Calculations on Ba2(O2)F2 (space group C2/m) with r²SCAN yield a volumetric mass density of 5.29 g/cm³, an energy relative to competing phases of 18 meV/atom and a cohesive energy (E_coh) of 5.04 eV per atom.
With r²SCAN, we obtain for Ag3ZnIn (space group P21/m) a volumetric mass density of 9.49 g/cm³, an energy relative to competing phases of 24 meV/atom, a cohesive energy (E_coh) of 2.53 eV per atom and a density of states at the Fermi energy of 0.24 per eV per atom.
Calculations on CuTaO3 (space group C2/m) with r²SCAN yield a volumetric mass density of 7.07 g/cm³, an energy relative to competing phases of 42 meV/atom and a cohesive energy (E_coh) of 6.35 eV per atom.
Calculations on BaIr₂Ga₂ (space group #129) with r²SCAN yield a volumetric mass density of 10.92 g/cm³, an energy relative to competing phases of 116 meV/atom, a cohesive energy (E_coh) of 4.92 eV per atom and a density of states at the Fermi energy of 0.45 per eV per atom.